Computed values

HNEt2 adsorbed on hydroxylated anatase TiO2(001), with 4.7 terminal OH per nm², coverage 0.78 per nm², reacted: C4H12N (with H from the surface, unbound) by r2SCAN+rVV10 (remark: not checked against measurements; the real surface's reconstruction is left out; other products may be lower) -> reactive adsorption energy E_ads vs. gas-phase adsorbate (more negative = stronger binding) -1.43 eV
amorphous HfO₂ with 6.7 OH per 100 Å² of surface, reaction O-H* + HfCl4 → O-HfCl3* + HCl at a full inhibitor layer of butylamine (bound by BuNH2 + OH* → C4H10N* + H2O; 4.2 per nm²), less one molecule per cell,, 1.19 nm² cell, gas at 10 Pa by transition-state theory on r2SCAN+rVV10 (remark: not checked against measurements; an unconfirmed saddle; one patch of a glass that a learned potential made; with estimated vibrations) -> k_B T² d ln k/dT for the reaction from the adsorbed state at 250 °C 1.08 eV, log10 of the prefactor of the reaction from the adsorbed state in s⁻¹ at 250 °C 13.1, log10 of the rate constant from the adsorbed state in s⁻¹ at 250 °C 2.7, log10 of the reverse rate constant in s⁻¹ at 250 °C 11.8, log10 of the reactive sticking coefficient at 250 °C 0.0
clean (0001) facet of Ru, reaction Si(nPr)Cl3 → SiC3H7Cl* + Cl* + Cl* (in which further bonds part too; Si(nPr)Cl3 = trichloro(propyl)silane), 1.01 nm² cell by r2SCAN+rVV10 -> q_B(reacting Ru, TS) from Bader charge analysis -0.05 e, q_B(reacting Si, TS) from Bader charge analysis 2.71 e, q_B(reacting Cl, TS) from Bader charge analysis -0.73 e
cyclo[CCH₂CH₂CCHCH₂CH₂CH]* + O* → cyclo[CCCH₂CH₂CCHCH₂CH₂]* + OH* on Ir(211) by r2SCAN+rVV10//rev-vdW-DF2 (remark: the same calculation in rev-vdW-DF2 missed its lab check; a much lower path may exist) -> ΔE‡ from the separately adsorbed reactants 1.72 eV
gas-phase reaction CH3C(CH2)NCCH2 → CH3CCH2 + CH2CN by a collision-limit estimate on ωB97M-V//PBE0-D3(BJ) with Lindemann falloff (remark: not checked against measurements) -> log10 of the upper-bound first-order rate constant (s⁻¹) at 300 °C under 100 Pa of N₂ -5.8
amorphous oxide of In and Ga in the atomic ratio 1:2, O atom (bonded to 1 In and 2 Ga at 1.84 to 2.17 Å) (the higher in coupling of 2 such), defect-free, quenched sample 1 by LAK on r2SCAN geometries (remark: such values missed their lab check; a learned potential made the glass) -> ¹⁷O quadrupolar coupling constant C_Q 4.11 MHz
gas-phase dissociative ionization e⁻ + SnH2(tBu) → SnH(tBu)⁺ + H + 2 e⁻ by r2SCAN-D4//ωB97X-D3(BJ) (remark: not checked against measurements) -> thermochemical onset at 0 K 9.36 eV
cubic rhodium metal (Rh) [#225], isolated 1.21 nm thick (110) slab, 9 atomic layers, with 9.8 O atoms/nm² adsorbed in an ordered layer on the top face, 300 K, current along [1-10] by r2SCAN (remark: not checked against measurements; magnetic here, unlike the bulk, perhaps spuriously; functionals differ widely on its moments; another spin state competes) -> ballistic electrical conductance per unit transverse length 23.2 G₀/nm, specific ballistic conductance G_b/A 1.49 ×10¹⁵ S/m², ballistic G/A as a fraction of the bulk value 0.643, conductivity ratio σ/σ_bulk assuming equal, constant relaxation times 0.447, percentage of ballistic conductance carried by majority-spin electrons 53 %, fraction of the adsorbate-free film's ballistic conductance along the same lattice direction 0.892